We ran WC on the (110) surface plane of chalcopyrite In0.5Ga0.5Sb (13.4 Å thick) (remark: doubtful: it includes the strain energy of another functional's geometry) and found that its surface energy is 0.5 J/m2. When the (10-10) surface plane of trigonal Pb6STe5 (#164) (3.9 Å thick) is calculated with optPBE-vdW (remark: doubtful: it includes the strain energy of another functional's geometry), the surface energy is 0.5 J/m2.